Simulation summary

crystal, case, theory, Hirshfeld spin population on each C atom that bears no H, spin population of each CH moiety from Hirshfeld analysis
gaseous CF3CH=CHCF3⁻, "doublet, anion of: (E)-1,1,1,4,4,4-hexafluoro-2-butene", ωB97X-D3(BJ), 0.08, 0.35